First-principles data

* Si(111) with one H on each top Si atom, etch step (*Si)2SiCl2 + HCl(g) → (*Si)SiCl3 + *SiH (HCl breaking the Si-Si back bond; once the site has reacted with 1 HCl), 1.15 nm² cell: r²SCAN+rVV10 (remark: not checked against measurements) pre-reaction adsorption energy, negative for a bound state -0.21 eV, ΔE from the separated reactants to the product -0.46 eV
* α-quartz SiO₂(0001) surface with 9.7 geminal OH groups per nm², etch step (*O)2Si(OH)2 + H2O(g) → (*O)Si(OH)3 + *OH (H2O breaking the Si-O back bond, with a neighbouring group of the surface as the proton's relay), 1.44 nm² cell: HSE06-D3(BJ)//r²SCAN+rVV10 (remark: not checked against measurements) pre-reaction adsorption energy (negative = favorable) -0.52 eV, reaction energy ΔE_r (product relative to isolated reactants) 0.95 eV, net energy change from non-interacting reactants to product at the preferred site among those tested 0.19 eV